Calculated properties

Zr5GaSn3 (P63/mcm)
functional: MS2
calculated band gap: 0.00 eV

Li$_3$YBi$_2$ (P-3m1, No. 164), (10-10) surface, 8.1 Å film
functional: PBE
calculated band gap: 0.26 eV

HfSiC$_2$ (R3m, No. 160)
functional: PBE0@PBE
calculated band gap: 2.73 eV

YIn$_2$N$_3$ (Immm, No. 71), (010) surface, 9.7 Å film
functional: HSEsol
calculated band gap: 1.18 eV